When a neutral vacancy on the Cs sublattice in tetragonal CsKHCl in P4mm (32-atom cell) is calculated with PBEsol, the net spin magnetic moment per cell is 1 μB and the maximum spin magnetic moment on a single atom is 0.128 μB.

When a sheet of CuSnO2 in P4mm (4 layers) is calculated with rev-vdW-DF2 (remark: doubtful), the cleaving energy is 0.4 J m-2.

We ran optB86b-vdW on monoclinic Zr₆CN₅ in C2/m and found that its electronic DOS in a window of about ±0.4 eV centered on the Fermi energy is 0.300 states/eV per atom.

When the (100) surface of monoclinic CoNiGeSi in P2₁ (13.7 Å film) is calculated with PBE, the mean nearest-neighbour (NN) spacing is 2.314 Å, the vertical distance between the film's topmost and bottommost nuclei is 13.16 Å and the shortest interatomic distance is 2.210 Å.

When hexagonal intermetallic MgLaTl in P6̄2m is calculated with LAK, the calculated energy gap is 0.0 eV.

We ran PBE on Zr substituting for Ti in TiTa2NbC4 in R3m (1 in 4) and found that its electronic DOS in a window of about ±0.4 eV centered on the Fermi energy is 0.326 states/eV per atom.

When monoclinic potassium molybdenum oxide (K₂MoO₄) in C2/m is calculated with r2SCAN, the mean nearest-neighbour (NN) distance of molybdenum for a coordination number of 4 is 1.774 Å.

We ran LDA on the (112̄0) surface of hexagonal Ni₂SeS in P6̄m2 (7.1 Å film) and found that its work function is 5.0 eV.

We ran r2SCAN+D4 on a neutral vacancy on the Ga sublattice in a sheet of indium gallium sulfide (InGaS₂) (36-atom cell, from the pure elements) (remark: doubtful: it includes the strain energy of another functional's geometry) and found that its formation enthalpy is 2.8 eV.

When the (110) surface of indium antimonide (InSb) (9.4 Å film) is calculated with BLYP, the electron affinity (EA) is 3.7 eV. Measurements on the (110) surface of InSb (F-43m) find an electron affinity of 4.59 eV (single crystal, (110) face, photoelectric threshold minus gap).

When a Fe-on-Ti substitution in tetragonal barium strontium titanium oxide (BaSrTi₂O₆) in I4mm (1 in 6) is calculated with r2SCAN, the net spin magnetic moment per cell is 4 μB and the maximum spin magnetic moment on a single atom is 3.426 μB.

When Cd2SSe in P3m1 is calculated with PBE, the lattice constant a is 4.279 Å and the unit-cell parameter c is 6.987 Å.